Simulation summary

According to PET-MAD-S 1.6 (machine-learned potential), CN3Nb2V2 (space group Imm2) (uniaxial [001] strain of +3%) has an energy relative to the unstrained cell of 13.55 meV/atom and a uniaxial stress, positive in tension of 14.47 GPa.
According to Stillinger-Weber (force field), ordered Cd0.5Zn0.5Te (space group P-4m2) (uniaxial [001] strain of +1.6%) has an energy relative to the unstrained cell of 1.086 meV/atom and a uniaxial stress, positive in tension of 0.707 GPa.
According to DFT-r2SCAN, Cd2Hg3S3Te3Zn (space group Cm) (ε_biax = +1% in the (001) plane, all other strains zero) has an energy relative to the unstrained cell of 1.981 meV/atom and a mean in-plane stress, positive in tension of 1.058 GPa.
According to MACE-MPA-0+D3(BJ) (machine-learned potential), GeO6Si2 (space group C222) (+3% biaxial strain parallel to (001)) has an energy relative to the unstrained cell of 9.699 meV/atom and a mean in-plane stress, positive in tension of 3.521 GPa.
According to MACE-MPA-0+D3(BJ) (machine-learned potential), CdI2-type tin diselenide (shear strain of +4.5% between the [11-20] and [1-100] directions) has an energy relative to the unstrained cell of 4.906 meV/atom and a shear stress of 1.356 GPa.
At the DFT-PBEsol level, CsRbAg4I6 (space group Amm2) (+2.4% uniaxial strain along [010]) shows an energy relative to the unstrained cell of 0.696 meV/atom and a uniaxial stress, positive in tension of 0.248 GPa.
At the PET-MAD-S 1.6 (machine-learned potential) level, Al4ZrC4 (space group P-3m1) (+2% uniaxial strain along [1-100], other dimensions held) shows an energy relative to the unstrained cell of 4.922 meV/atom and a uniaxial stress, positive in tension of 6.576 GPa.
At the MACE-MPA-0 (machine-learned potential) level, Fe3Mo3N (space group Fd-3m) (uniaxial [110] strain of -3%) (remark: not the ground state) shows an energy relative to the unstrained cell of 9.370 meV/atom and a uniaxial stress, positive in tension of -8.294 GPa.
According to AM05, ordered CdS0.4Se0.2Te0.4 (space group I-4m2) (uniaxial [001] strain of -1.2%) has an energy relative to the unstrained cell of 0.316 meV/atom and a uniaxial stress, positive in tension of -0.289 GPa.
At the PET-OMat-S+D3(BJ) (machine-learned potential) level, LiIO3 (space group P63) (+3% uniaxial strain along [0001], other dimensions held) shows an energy relative to the unstrained cell of 1.988 meV/atom and a uniaxial stress, positive in tension of 1.632 GPa.
At the PET-MAD-S 1.6+D3(BJ) (machine-learned potential) level, Cl8HfSn (space group P2) (uniaxial [100] strain of -1.5%) shows an energy relative to the unstrained cell of 0.702 meV/atom and a uniaxial stress, positive in tension of -0.563 GPa.
According to rev-vdW-DF2, O4Pb3Sn (space group I4mm) (+1.2% biaxial strain parallel to (001)) has an energy relative to the unstrained cell of 1.909 meV/atom, a mean in-plane stress, positive in tension of 1.359 GPa and a hole mass (harmonic mean over directions) of 2.714 m_e.
At the CHGNet 0.3.0+D3(BJ) (machine-learned potential) level, ordered Sn0.125Si0.875C (space group Cm) (shear strain of +1.5% between the [001] and [010] directions) shows an energy relative to the unstrained cell of 0.335 meV/atom and a shear stress of 0.715 GPa.
At the revPBE level, Ta2O5 (space group Cmmm) (+2.25% biaxial strain in the (001) plane) shows an energy relative to the unstrained cell of 22.36 meV/atom and a mean in-plane stress, positive in tension of 10.52 GPa.
At the SevenNet-0 (machine-learned potential) level, HfWO5 (space group Pm) (+1.5% biaxial strain in the (100) plane, other dimensions held) shows an energy relative to the unstrained cell of 6.875 meV/atom and a mean in-plane stress, positive in tension of 5.058 GPa.
At the GFN1-xTB (tight binding) level, ordered Ge0.75Si0.25 (space group P3m1) (ε_biax = -4.5% in the (0001) plane, all other strains zero) shows an energy relative to the unstrained cell of 61.58 meV/atom and a mean in-plane stress, positive in tension of -10.24 GPa.